Simulation summary

Formula	Symmetry	System	Method	Theoretical band gap [eV]	experiment
O₆SbSrTa	F-43m, cubic	-	GW (G₀W₀@PBE)	4.86	-
AlAs₄Ga₃	P3m1, trigonal	-	HSE06@PBE	1.38	Ga0.75Al0.25As (alloy, F-43m): band gap 1.81 eV (film, 300 K, direct, reflectivity)
Nb₃Sn	Pm-3m, cubic	-	revPBE	0.00	Nb3Sn (phase not stated): band gap 0 eV (a metal, no gap)
tetragonal PbTiO3	P4mm	+2% biaxial strain in the (110) plane	GW (G₀W₀@PBE)	3.57	-